Compound & Symmetry & Functional & Result \\
\hline
orthorhombic Tl2TeS3 & Pnma & r2SCAN+rVV10 & hole mass (along a) 0.52 m_e; hole mass (along b) 0.57 m_e; hole mass (along c) 2.3 m_e \\
triclinic Ir2Bi4O11 & P-1 & r2SCAN & energy above hull 17 meV/atom; cohesive energy 4.32 eV/atom; density 9.81 g/cm³; formation energy with spin-orbit coupling -1.010 eV/atom \\
monoclinic Au8Ag2Pd & C2/m & r2SCAN & states at the Fermi level 0.28 per eV per atom \\
monoclinic Cr2MnTl2Se6 & C2/m & r2SCAN & formation energy -0.72 eV per atom \\
orthorhombic SnP4O12 & Pbcn & r2SCAN & volume 14.1 Å³ per atom \\
tetragonal Nb3Si2 & P4/mbm & r2SCAN & interband ε2 (0.5 eV) 62; interband ε2 (0.75 eV) 41; interband ε2 (1 eV) 40; interband ε2 (1.25 eV) 30; interband ε2 (1.5 eV) 29; interband ε2 (2 eV) 21 \\
Sr5Si2N6 & C2/m & r2SCAN & nearest neighbours (Si–N) 1.75 Å; nearest neighbours (Sr–N) 2.51 Å \\
rhombohedral NpBi3K3Se8 & R-3m & HSE06 & calculated band gap 2.06 eV \\
triclinic MgMn5TiP6O24 & P1 & r2SCAN+U shifted to the HSE06 gap & refractive index at long wavelengths 1.79; electronic permittivity 3.19; refractive index at 589 nm 1.87; birefringence at long wavelengths 0.115; birefringence at 589 nm 0.200; onset of direct absorption at 1 per μm 2.58 eV \\
orthorhombic CaK2CsBr5 & Immm & r2SCAN+rVV10 & mean electron effective mass 0.41 electron masses \\
Al(OH)2I·2H2O & C2/c & r2SCAN+rVV10 shifted to the HSE06 gap & refractive index at long wavelengths 1.66; electronic permittivity 2.74; refractive index at 589 nm 1.68; birefringence at long wavelengths 0.057; birefringence at 589 nm 0.061; Abbe number 37 \\
HfPt5Al & P4/mmm & r2SCAN & permittivity at 633 nm (ε1) 23; permittivity at 633 nm (ε2) 36 \\